First-principles data

GGA-PBEsol predicts that LuScCu2O2Te2 in P4mm (on the lattice of LuScCu2O2Se2) (remark: without LO-TO splitting) has a highest-frequency Γ mode without LO–TO splitting of 567 cm^-1.

r²SCAN gives rubidium lithium tungsten oxide (RbLiWO4) in I-4 (-3.6% uniaxial strain along [001]) (remark: without LO-TO splitting) a highest-frequency Γ mode without LO–TO splitting of 961 cm^-1.

HSE predicts that IrIn6 in P4/mmm (remark: without LO-TO splitting) has a highest-frequency Γ mode without LO–TO splitting of 158 cm^-1.

HSE06+D3 predicts that LuHTeSe in Pm (on the lattice of YHTeSe) (remark: without LO-TO splitting) has a highest-frequency Γ mode without LO–TO splitting of 2411 cm^-1.

CHGNet 0.3.0 (machine-learned potential) predicts that Sn5GeSi3C3 in Cm (+2% biaxial strain in the (010) plane, other dimensions held) (remark: without LO-TO splitting) has a highest-frequency Γ mode without LO–TO splitting of 523 cm^-1.

GGA-PBEsol predicts that intermetallic Mg2AuSn in P4/mmm (remark: without LO-TO splitting) has a highest-frequency Γ mode without LO–TO splitting of 245 cm^-1.

PET-OMat-S (machine-learned potential) gives strontium gold copper germanide (SrAuCuGe2) in I-4m2 (+2.25% biaxial strain in the (001) plane, other dimensions held) (remark: without LO-TO splitting) a highest-frequency Γ mode without LO–TO splitting of 187 cm^-1.

r²SCAN gives Ga2GeS in I-42d (at 4 GPa) (remark: without LO-TO splitting) a highest-frequency Γ mode without LO–TO splitting of 315 cm^-1.

EAM (force field) predicts that intermetallic Ti5Al2 in C2/m (at 3 GPa) (remark: doubtful: it relaxed to a cell whose proportions differ from the given one's by over 8%; without LO-TO splitting) has a highest-frequency Γ mode without LO–TO splitting of 382 cm^-1.

GGA-PBEsol predicts that Zr2MoB6 in P6/mmm (remark: without LO-TO splitting) has a highest-frequency Γ mode without LO–TO splitting of 870 cm^-1.

PET-OMAD-S (machine-learned potential) gives intermetallic ZrNbV4 in F-43m (+1% uniaxial strain along [111]) (remark: without LO-TO splitting) a highest-frequency Γ mode without LO–TO splitting of 319 cm^-1.

PET-OMat-S (machine-learned potential) predicts that Ga3Al2AsSb4 in Imm2 (+1.5% uniaxial strain along [010], other dimensions held) (remark: without LO-TO splitting) has a highest-frequency Γ mode without LO–TO splitting of 326 cm^-1.

GGA-PBEsol gives La2PSb in P4/mmm (remark: without LO-TO splitting) a highest-frequency Γ mode without LO–TO splitting of 168 cm^-1.

PET-MAD-S 1.6 (machine-learned potential) gives CsRbK2Se2 in P4mm (remark: without LO-TO splitting) a highest-frequency Γ mode without LO–TO splitting of 154 cm^-1.

HSE predicts that CuGa4AlTe8 in P-42m (remark: without LO-TO splitting) has a highest-frequency Γ mode without LO–TO splitting of 320 cm^-1.

r²SCAN gives intermetallic Pt3CuAl2 in P3m1 (+1.2% biaxial strain in the (0001) plane) (remark: without LO-TO splitting) a highest-frequency Γ mode without LO–TO splitting of 402 cm^-1.

PET-OMAD-S (machine-learned potential) predicts that La6SbAs3Se2 in C2 (remark: without LO-TO splitting) has a highest-frequency Γ mode without LO–TO splitting of 167 cm^-1.

PET-OMAD-S+D3(BJ) (machine-learned potential) predicts that ordered CdS0.6Te0.4 in I-4m2 (-0.75% uniaxial strain along [001]) (remark: without LO-TO splitting) has a highest-frequency Γ mode without LO–TO splitting of 286 cm^-1.

HSE predicts that copper tin fluoride (CuSnF6) in P-1 (remark: without LO-TO splitting) has a highest-frequency Γ mode without LO–TO splitting of 636 cm^-1.

GGA-PBEsol predicts that AlNaSe2O8 in C2/m (remark: without LO-TO splitting) has a highest-frequency Γ mode without LO–TO splitting of 968 cm^-1.

HSE gives potassium sodium gold oxide (KNa2AuO2) in Pnnm (remark: without LO-TO splitting) a highest-frequency Γ mode without LO–TO splitting of 618 cm^-1.

r²SCAN gives Al3NPAs in Imm2 (at 2.5 GPa) (remark: without LO-TO splitting) a highest-frequency Γ mode without LO–TO splitting of 544 cm^-1.

PET-MAD-S 1.6 (machine-learned potential) gives platinum aluminum boride (Pt6Al2B) in Fm-3m (remark: without LO-TO splitting) a highest-frequency Γ mode without LO–TO splitting of 687 cm^-1.

GGA-PBEsol gives chromium cobalt selenide (CrCoSe2) in P-31m (remark: doubtful; without LO-TO splitting) a highest-frequency Γ mode without LO–TO splitting of 248 cm^-1.

HSE predicts that rubidium vanadium chloride (RbVCl3) in P63/mmc (on the lattice of CsVCl3) (remark: without LO-TO splitting) has a highest-frequency Γ mode without LO–TO splitting of 317 cm^-1.

PET-OMAD-S (machine-learned potential) predicts that zirconium palladium silicide (ZrPdSi) in Pnma (remark: without LO-TO splitting) has a highest-frequency Γ mode without LO–TO splitting of 357 cm^-1.

Stillinger-Weber (force field) gives Zn4Hg2TeSSe4 in C2 (+1.2% shear strain between [100] and [010]) (remark: without LO-TO splitting) a highest-frequency Γ mode without LO–TO splitting of 410 cm^-1.

r²SCAN predicts that LaPd2GeSi in I4mm (remark: without LO-TO splitting) has a highest-frequency Γ mode without LO–TO splitting of 315 cm^-1.

PET-MAD-S 1.6 (machine-learned potential) predicts that ordered In0.2Al0.8P0.6As0.4 in I-4m2 (on the lattice of InGa4P3As2) (remark: without LO-TO splitting) has a highest-frequency Γ mode without LO–TO splitting of 461 cm^-1.

GGA-PBEsol gives barium calcium tin oxide (BaCaSnO4) in Cmcm (remark: without LO-TO splitting) a highest-frequency Γ mode without LO–TO splitting of 757 cm^-1.

GGA-PBEsol gives B6Sb5P in P31m (+1.5% shear strain between [11-20] and [0001]) (remark: without LO-TO splitting) a highest-frequency Γ mode without LO–TO splitting of 695 cm^-1.

MACE-MPA-0 (machine-learned potential) predicts that intermetallic TiPtPd in P4/nmm (remark: without LO-TO splitting) has a highest-frequency Γ mode without LO–TO splitting of 219 cm^-1.